DFT results

Crystal & System & Functional & Remark & Result \\
\hline
AlClF2* → AlF2* + Cl* on Al/Ru-terminated RuAl(110) & - & optB88-vdW//rev-vdW-DF2 & the same calculation in rev-vdW-DF2 missed its lab check & barrier height from the adsorbed reactant to the transition state 0.14 eV; TS energy vs. gas-phase reactant -1.89 eV \\
interstitial H in amorphous In-Ga-Zn oxide (In:Ga:Zn = 1:1:2) & mean over 6 sites with 2 Zn around the site & DFT-HSE06 & a learned potential made the glass; probably too shallow; leaves out levels buried in the valence band & filled Kohn-Sham level of H relative to the conduction band minimum, charge -1 -1.94 eV \\
Ta_5 on single-layer MoTe2 & minimum-energy configuration found, non-reacted with the surface & DFT-PBEsol & the same calculation in r2SCAN+rVV10 missed its lab check & formation energy per atom with respect to bulk metal 2.96 eV; binding energy per atom relative to free atoms (positive = bound) 5.97 eV \\
amorphous In-Ga-Zn oxide (In:Ga:Zn = 5:1:6) & Zn atom (bonded to 4 O; 3.71 Å from the defect) at an O vacancy (charge 0; the missing O was bonded to 2 In and 1 Ga; nearest metals In at 1.6 Å, Ga at 1.7 Å, In at 2.4 Å, Zn at 3.3 Å and In at 3.6 Å) & HSE06 on r2SCAN geometries & such values missed their lab check; a learned potential made the glass; it may ionize in a larger cell & ⁶⁷Zn quadrupole coupling C_Q (eQV_zz/h) 20.1 MHz \\
aluminum nitride & boron–nitrogen defect pair (B_Al–N_i), charge +1, spin 1, about Cs symmetry, nucleus: N with 1 N at 1.27 Å, 1 B at 1.62 Å and 1 Al at 2.02 Å, part of the defect and with the most spin & DFT-HSE06 & the ground state is unsure & ¹⁴N Fermi contact hyperfine constant 15.4 MHz; ¹⁴N anisotropic hyperfine constant b (A∥ = a + 2b) 14.5 MHz; integrated spin magnetization in the atom's Voronoi volume 0.836 electrons; spin-up minus spin-down s occupation in the atom's PAW sphere 0.021 electrons; site-projected net spin of p character (PAW sphere) 0.579 electrons \\
α-quartz silicon dioxide & sulfur–hydrogen defect pair (S_O–H_i), M_tot = 1 μ_B at q = +2, M_tot = 0 μ_B at q = +1, metastable state at q = +1 & DD-r2SCAN & the same atoms are lower as another defect; the pair isn't bound at some charges; such values missed their lab check & vertical emission energy for radiative electron capture at charge state +2 7.39 eV; optical ionization energy (vertical) for electron detrapping from charge +1 9.93 eV; vertical emission energy for radiative hole capture at charge state +1 0.65 eV; vertical optical transition energy for hole ionization at q = +2 3.19 eV \\
clean anatase TiO2(101) & F atom (bonded to Ti of the surface; F-surface Ti 1.95 Å) of reacted NF3 (split into NO (with O from the slab, with no bond to the surface) and 3 × F (on Ti)), areal coverage of 0.86 per square nanometer & PBEsol ΔSCF on r2SCAN+rVV10 geometries & its lab check passed, but had no case like this; other products may be lower; less sure, as electrons probably drifted into a level that the hole pulls down & F 1s binding energy (referenced to the vacuum level of the adsorbate-free surface, calibrated to one measured line) 689.80 eV \\
Li diffusing along the Σ11 (113)[1-10] STGB of fcc Rh & - & RPBE & the same calculation in r2SCAN missed its lab check & segregation energy from the energetically most favorable site in bulk rhodium (negative if exothermic) -0.13 eV \\
C dangling bond back-bonded to three Si atoms near the interface of SiO2 on the polar faces of 4H-SiC (model 2) & 0.8 Å into the 4H-SiC from interface 2, the C face, (000-1), of 4H-SiC against SiO2, total charge 0, reaction: C• + H2 → C-H + H & LC-ωPBE & one path at one site in one model; the same calculation in HSE06 missed its lab check & apparent reaction barrier measured from the isolated neutral dangling bond and gaseous H2 1.03 eV; E_FS relative to neutral DB + H2(g) 0.72 eV; reaction energy ΔE_r with non-interacting reactants and non-interacting products 0.02 eV \\
clean Ge(100)-p(2×2) buckled-dimer surface after addition of 0.8 HF per nm² & recoil ejection of F from the surface, outermost F coordinated to 1 Ge of the surface, kicked straight out along the normal, lateral cell area 1.28 nm², 0 K & r2SCAN molecular dynamics & this method missed its lab check on differences between elements' cohesive energies; the fragment may still share charge with the slab where its flight was stopped & min. recoil energy required for ejection 5.13 eV; ratio of threshold recoil energy to frozen-atom removal energy 1.05 \\
GeO2 on Ge(001) & O atom (bonded to 3 Ge at 1.84 to 2.00 Å; 5.1 Å from the defect's centre; 1.9 Å into the amorphous GeO2 from the interface) at an O vacancy (charge 0; 4.9 Å into the amorphous GeO2 from the interface) in a stack & r2SCAN ΔSCF on HSE06 geometries & atoms' shifts narrowly missed their lab check; one small model of the interface; atoms move off their sites; not converged with the cell's size & O 1s core-level shift relative to the same atom in the defect-free structure 1.44 eV \\
CO-precovered Ru(0001) (9.8 CO per nm²) with adsorbed N2H4 & supercell area of 1.02 nm² & RPBE//rev-vdW-DF2 & the same calculation in rev-vdW-DF2 missed its lab check on clean surfaces & adsorption energy E_ads (negative = bound) -0.81 eV; ΔE_ads relative to the clean surface (positive = weaker adsorption) -0.03 eV \\
Si(111), with one OH on each top Si atom & band of the Si-O stretch of OH bonded to Si (5 modes per cell) at the reacting site before the step O-H* + MoO2Cl2 → O-MoO2Cl* + HCl, 1.2 nm² cell & r2SCAN+rVV10 & an idealized termination & average length of the bonds undergoing the stretching vibration 1.672 angstrom; bond-parallel Cartesian force constant k_∥ between the two bonded atoms 22.7 eV/Å² \\
3-atom Zn nanocluster on a single-layer 1T-PtSe2 nanosheet & minimum-energy configuration found, non-reacted with the surface & r2SCAN+rVV10 & this method missed its lab check & energy gain per atom on clustering of isolated adatoms (positive if clustering is favorable) 0.23 eV; binding energy of one atom to the rest of the adsorbed cluster, relative to an isolated adatom (positive if bound) 0.43 eV; formation energy per atom with respect to bulk metal 1.12 eV; binding energy per atom relative to free atoms (positive = bound) 0.57 eV \\
rhenium impurity at the CSL Σ5 (210)[001] symmetric tilt boundary in fcc copper & solute swapped for a Cu atom 1.7 Å from the plane of the boundary, one per 0.86 nm² of boundary area & DFT-r2SCAN & this method missed its lab check & segregation energy ΔE_seg from a bulk Cu substitutional site (negative if bound) -0.07 eV \\
hafnon (hafnium orthosilicate) & antimony dopant on a hafnium site, charge -2, spin 1/2, about D2d symmetry, nucleus: Sb with 4 O at 2.25 Å, part of the defect and with the most spin & DFT-HSE06 & this charge is never the stable one; the isotropic part lacks core polarization & smallest-magnitude principal value of the ¹²¹Sb hyperfine tensor 491 MHz; principal component of the ¹²¹Sb hyperfine A tensor with the middle absolute value -1376 MHz; largest-magnitude principal value of the ¹²¹Sb hyperfine tensor -1376 MHz \\